{"compound": "HfZn3", "space_group": "P63/mmc, #194", "system": "(10-10) face", "method": "r2SCAN+rVV10", "work function φ [eV]": 4.44}